DFT results

| Compound | Symmetry | System | Functional | Result |
|---|---|---|---|---|
| TiSSe | - | 2D form, in-plane uniaxial ε = +1%, ⊥ shortest lattice translation | GGA-PBEsol | lowest q = 0 optical phonon frequency ν_opt (minus sign if imaginary) 140.0 1/cm |
| YZnPb | P6_3/mmc | biaxial ε_∥ = -2.25%, (11-20) plane | GGA-PBEsol | N(E) within ~0.4 eV of E_F 0.206 states/eV per atom; E_strained − E_unstrained 9.362 meV atom⁻¹; mean biaxial stress (tension positive) -2.958 GPa |